Calculated properties

Sc<sub>5</sub>NiRh<sub>4</sub> (P4/mmm) by r2SCAN => nearest-neighbour bond length d(Sc–Ni) 2.74 angstrom, nearest-neighbour bond length d(Sc–Rh) 2.77 angstrom
Pb<sub>5</sub>TeO<sub>8</sub> (P2<sub>1</sub>/c) by r2SCAN => nearest-neighbour bond length d(Te–O) 1.90 angstrom, nearest-neighbour bond length d(Pb–O) 2.21 angstrom
HfNiRhIn (F-43m) by r2SCAN => nearest-neighbour bond length d(Hf–Ni) 2.75 angstrom, nearest-neighbour bond length d(Hf–Rh) 2.75 angstrom, nearest-neighbour bond length d(Ni–In) 2.75 angstrom
CaPt<sub>2</sub>ZnSi<sub>2</sub> (P-3m1) by r2SCAN => nearest-neighbour bond length d(Pt–Si) 2.41 angstrom, nearest-neighbour bond length d(Pt–Zn) 2.73 angstrom, nearest-neighbour bond length d(Ca–Si) 3.19 angstrom
chromium(II) pyrophosphate (Cr<sub>2</sub>P<sub>2</sub>O<sub>7</sub>) (C2/m) by r²SCAN+U => nearest-neighbour bond length d(P–O) 1.51 angstrom, nearest-neighbour bond length d(Cr–O) 2.01 angstrom
Pt4CuSn (C2/m) by r2SCAN => nearest-neighbour bond length d(Pt–Cu) 2.68 angstrom, nearest-neighbour bond length d(Pt–Sn) 2.70 angstrom
RbKCO<sub>3</sub> (C2/c) by r2SCAN => nearest-neighbour bond length d(C–O) 1.29 angstrom, nearest-neighbour bond length d(K–O) 2.67 angstrom, nearest-neighbour bond length d(Rb–O) 2.94 angstrom
Cu<sub>3</sub>GaS<sub>4</sub> (I-42m) by r2SCAN => nearest-neighbour bond length d(Cu–S) 2.26 angstrom, nearest-neighbour bond length d(Ga–S) 2.29 angstrom
ZrNbSb (I4/mmm) by r2SCAN => shortest Nb–Nb distance 2.91 angstrom, nearest-neighbour bond length d(Nb–Sb) 2.92 angstrom, nearest-neighbour bond length d(Zr–Sb) 2.94 angstrom
CoAsP (P2<sub>1</sub>) by r2SCAN => nearest-neighbour bond length d(Co–P) 2.18 angstrom, nearest-neighbour bond length d(Co–As) 2.31 angstrom, nearest-neighbour bond length d(As–P) 2.35 angstrom
BaSrZnTe3 (Pnma) by r²SCAN+rVV10 => nearest-neighbour bond length d(Zn–Te) 2.63 angstrom, nearest-neighbour bond length d(Sr–Te) 3.27 angstrom, nearest-neighbour bond length d(Ba–Te) 3.51 angstrom
Cs<sub>2</sub>LiHfSb<sub>2</sub> (Ibam) by r²SCAN+rVV10 => nearest-neighbour bond length d(Hf–Sb) 2.86 angstrom, nearest-neighbour bond length d(Li–Sb) 2.98 angstrom, nearest-neighbour bond length d(Cs–Sb) 3.81 angstrom
Y<sub>3</sub>ThP<sub>4</sub> (Cmmm) by r2SCAN => nearest-neighbour bond length d(Y–P) 2.84 angstrom, nearest-neighbour bond length d(Th–P) 2.88 angstrom
La4IrPt2 (C2/m) by r2SCAN => nearest-neighbour bond length d(La–Pt) 2.91 angstrom, nearest-neighbour bond length d(La–Ir) 2.94 angstrom
ZrNiZnAl (F-43m) by r2SCAN => nearest-neighbour bond length d(Ni–Al) 2.69 angstrom, nearest-neighbour bond length d(Zr–Ni) 2.69 angstrom, nearest-neighbour bond length d(Zr–Zn) 2.69 angstrom
Rb<sub>3</sub>VTe<sub>3</sub>Se (R3m) by r²SCAN+rVV10 => nearest-neighbour bond length d(V–Se) 2.24 angstrom, nearest-neighbour bond length d(V–Te) 2.53 angstrom, nearest-neighbour bond length d(Rb–Se) 3.30 angstrom